Simulation summary

r2SCAN gives cubic UIr in I213, #199 an elastic shear modulus of 64 GPa and a Young's modulus of 176 GPa. r2SCAN predicts that orthorhombic Na5Ba2MnSi2 in Amm2, #38 has an average volume per atom of 34.0 Å3/atom. PBEsol+DMFT at 600 K with a fixed double counting predicts that orthorhombic YMnB4 in Cmmm, #65 (double counting: fixed, kelvin: 600) has a magnetic-ion character at the poorer band edge in DMFT, set to 0 if gapless or if a wide band determines the gap of 0.0 %. r²SCAN+D4 gives triclinic Hg7O6Cl2 in P-1, #2 a ΔH_f of -0.49 eV/atom.